First-principles data

We ran r2SCAN+rVV10 on C7H11ClN2O2S (P-1, #2) and found that its shortest H–N bond length is 1.07 angstrom, its shortest C–H bond length is 1.08 angstrom, its shortest C–N bond length is 1.32 angstrom, its shortest C–O bond length is 1.32 angstrom, its shortest C–S bond length is 1.73 angstrom and its shortest H–Cl bond length is 1.90 angstrom.

When TaNiP2 (Pnma) is calculated with r2SCAN, the shortest Ni–P bond length is 2.26 angstrom and the shortest Ta–P bond length is 2.51 angstrom.

We ran r2SCAN+rVV10 on AgMn(IO3)4 (P-1, #2) and found that its shortest I–O bond length is 1.80 angstrom, its shortest Mn–O bond length is 1.90 angstrom and its shortest Ag–O bond length is 2.39 angstrom.

We ran r2SCAN+rVV10 on Cs3Pm3NpS8 (R-3m, #166) and found that its shortest Np–S bond length is 2.72 angstrom, its shortest Pm–S bond length is 2.82 angstrom and its shortest Cs–S bond length is 3.50 angstrom.

When Cm3Si2S8I (C2/c, #15) is calculated with r2SCAN, the shortest Si–S bond length is 2.11 angstrom, the Cm–S nearest-neighbor distance is 2.87 angstrom and the Cm–I nearest-neighbor distance is 3.20 angstrom.

When (NH4)2TcCl6 (Fm-3m, #225) is calculated with r2SCAN+rVV10, the shortest N–H bond length is 1.03 angstrom and the shortest Tc–Cl bond length is 2.36 angstrom.

When CsLiSrCl4 (P21/m, #11) is calculated with r2SCAN+rVV10, the shortest Li–Cl bond length is 2.28 angstrom, the shortest Sr–Cl bond length is 2.88 angstrom and the shortest Cs–Cl bond length is 3.34 angstrom.

We ran r2SCAN on Ti5Si3 (I4/mcm, #140) and found that its shortest Si–Si distance is 2.40 angstrom and its shortest Ti–Si bond length is 2.56 angstrom.